{"formula": "rhombohedral HfMnO3", "sg": "R-3", "xc": "r²SCAN+U", "maximum on-site magnetic moment [Bohr magnetons]": 4.23, "net magnetization [T]": 0.00, "min(E_non-FM) − EFM [meV per magnetic atom]": -12}
{"formula": "monoclinic CoPbSiO4", "sg": "P2_1", "xc": "r²SCAN+U", "remark": "the magnetic order is undecided", "maximum on-site magnetic moment [Bohr magnetons]": 2.52, "net magnetization [T]": 0.00, "min(E_non-FM) − EFM [meV per magnetic atom]": -1.8}
{"formula": "tetragonal TaCrO4", "sg": "P4_2/n", "xc": "r²SCAN+U", "remark": "the magnetic order is undecided", "maximum on-site magnetic moment [Bohr magnetons]": 2.45, "net magnetization [T]": 0.43, "min(E_non-FM) − EFM [meV per magnetic atom]": -1}
{"formula": "orthorhombic Cu3MnMg2Sb3", "sg": "Imm2", "xc": "r2SCAN", "maximum on-site magnetic moment [Bohr magnetons]": 4.21, "net magnetization [T]": 0.00, "abs((N_↑ − N_↓)/(N_↑ + N_↓)) at EF [%]": 0.00, "min(E_non-FM) − EFM [meV per magnetic atom]": -21}
{"formula": "tetragonal ZnCuV3", "sg": "P4/nmm", "xc": "r2SCAN", "maximum on-site magnetic moment [Bohr magnetons]": 1.61, "net magnetization [T]": 0.00, "abs((N_↑ − N_↓)/(N_↑ + N_↓)) at EF [%]": 0.00, "min(E_non-FM) − EFM [meV per magnetic atom]": -58}
{"formula": "tetragonal VNbO4", "sg": "I4_1md", "xc": "r²SCAN+U", "maximum on-site magnetic moment [Bohr magnetons]": 1.52, "net magnetization [T]": 0.35, "min(E_non-FM) − EFM [meV per magnetic atom]": 6}
{"formula": "cubic Ni3Sr4H12", "sg": "Im-3m", "xc": "r2SCAN", "remark": "the magnetic order is undecided", "maximum on-site magnetic moment [Bohr magnetons]": 0.25, "net magnetization [T]": 0.00, "abs((N_↑ − N_↓)/(N_↑ + N_↓)) at EF [%]": 1, "min(E_non-FM) − EFM [meV per magnetic atom]": 2}
{"formula": "monoclinic VPtO4", "sg": "P2_1/m", "xc": "r²SCAN+U", "remark": "the magnetic order is undecided", "maximum on-site magnetic moment [Bohr magnetons]": 0.79, "net magnetization [T]": 0.00, "min(E_non-FM) − EFM [meV per magnetic atom]": -0.5}
{"formula": "HfZrFe4", "sg": "F-43m", "xc": "r2SCAN", "maximum on-site magnetic moment [Bohr magnetons]": 2.48, "net magnetization [T]": 0.96, "abs((N_↑ − N_↓)/(N_↑ + N_↓)) at EF [%]": 7, "min(E_non-FM) − EFM [meV per magnetic atom]": 162}
{"formula": "tetragonal VRh2O6", "sg": "P4_2/mnm", "xc": "r2SCAN", "remark": "the magnetic order is undecided", "maximum on-site magnetic moment [Bohr magnetons]": 0.23, "net magnetization [T]": 0.11, "abs((N_↑ − N_↓)/(N_↑ + N_↓)) at EF [%]": 9}
{"formula": "tetragonal Cu7Mn", "sg": "I4/mmm", "xc": "r2SCAN", "maximum on-site magnetic moment [Bohr magnetons]": 3.90, "net magnetization [T]": 0.52, "abs((N_↑ − N_↓)/(N_↑ + N_↓)) at EF [%]": 9, "min(E_non-FM) − EFM [meV per magnetic atom]": 38}
{"formula": "BaZnMoF7", "sg": "P21/c", "xc": "r²SCAN+U", "remark": "the magnetic order is undecided", "maximum on-site magnetic moment [Bohr magnetons]": 1.71, "net magnetization [T]": 0.00, "min(E_non-FM) − EFM [meV per magnetic atom]": 0.0}